Simulation summary

With HSE06+D3, we obtain for a sheet of InSnSe3 (space group P-31m) (1 layer) a calculated band-gap energy of 1.63 eV.

With HSE06, we obtain for Ca5Mg3C16 (space group Fmmm) a ΔE$_{f}$ of 0.15 eV/atom.

Calculations on a neutral tungsten-on-germanium antisite defect (WGe) in W$_{3}$Ge (space group Pm-3n, no. 223) (32-atom cell) with r2SCAN yield an average outward relaxation of the first-neighbor shell around the defect of 0.018 Å and a largest host-atom relaxation distance of 0.028 Å.

Calculations on CuCa$_{2}$F$_{8}$ (space group C2/m, no. 12) with PBEsol yield a lowest optical-branch frequency at the BZ center (negative for an imaginary mode) of 43.36 1/cm.

With r2SCAN, we obtain for lanthanum-site yttrium (YLa) in InRh$_{2}$La$_{2}$ (space group P4/mbm, no. 127) (1 in 12) a substitutional energy of -0.02 eV.

With HSE06, we obtain for a neutral carbon monovacancy (VC) (next to 4 Hf and 2 Ti) in ordered Hf$_{0.2}$Ti$_{0.8}$C (space group I4/mmm, no. 139) (50-atom cell, from the pure elements) (remark: doubtful: it includes the strain energy of another functional's geometry) an E$_{f}$ of 0.51 eV.

With LDA+U, we obtain for Cr$_{2}$MnSe$_{4}$ (space group Fd-3m, no. 227) a maximum local spin moment of 4.502 Bohr magnetons.

With PBEsol, we obtain for Ga$_{4}$InMgO$_{8}$ (space group F-43m, no. 216) a cell volume per atom of 11.2 Å³/atom.

Calculations on sulfur-site bromine (BrS) (5-fold site) in Y$_{2}$OS$_{2}$ (space group P2$_{1}$/c, no. 14) (1 in 16) with vdW-DF2 (remark: doubtful: the moment doesn't fit the electron count, so bands are partly filled on this k-mesh) yield a net magnetic moment of the simulation cell (spin only) of 0.849 Bohr magnetons and a maximum local spin moment of 0.086 Bohr magnetons.

With HSE06, we obtain for a thin (110)-oriented layer of PdCoTiZr (about 8 Å thick (on the ordered crystal's own axes), with Ni for the outermost Co) a calculated band-gap energy of 0.00 eV.

Calculations on Hf$_{4}$TeSe$_{3}$H$_{4}$I$_{4}$ (space group R3m, no. 160) with MACE-MPA-0+D3(BJ) (machine-learned potential) yield a G$_{H}$ of 23.97 GPa, a Young's modulus (Voigt–Reuss–Hill average) of 59.92 GPa, a second-order elastic constant C$_{11}$ of 139.3 GPa, a second-order elastic constant C$_{12}$ of 42.53 GPa, a second-order elastic constant C$_{13}$ of 4.17 GPa and a second-order elastic constant C$_{33}$ of 46.07 GPa.

With DD-RSH-CAM, we obtain for ferroelectric LiNbO3 (space group R3c) a calculated width of the largest electronic gap close to E$_{F}$ of 6.094 eV and a calculated energy gap between occupied and unoccupied states of 6.094 eV. Measurements on it find an optical gap of 3.81 eV (powder, direct allowed Tauc fit, UV-Visible Tauc plot).

Calculations on a neutral interstitial hydrogen atom (H$_\text{i}$) in Ta$_{3}$Si$_{2}$ (space group P4/mbm, no. 127) (30-atom cell, Si-rich) with LDA (remark: doubtful: it includes the strain energy of another functional's geometry) yield an E$_{f}$ of -0.17 eV.

With HSE06, we obtain for a neutral Mg vacancy in MgSc2In (space group Cmcm) (32-atom cell) a D(E) averaged from about 0.4 eV below to about 0.4 eV above E$_{F}$ of 0.567 states/eV per atom.

With HSE06, we obtain for the AlAuMgCa (001) surface (space group C2/m, no. 12) (15.1 Å film) a D(E) averaged from about 0.2 eV below to about 0.2 eV above E$_{F}$ of 0.339 states/eV per atom.

With PET-OMAD-S (machine-learned potential), we obtain for CaZn4Si3 (space group P4/mmm) a second-order elastic constant C$_{44}$ of 42.18 GPa and a Poisson's ratio (Voigt–Reuss–Hill average) of 0.320.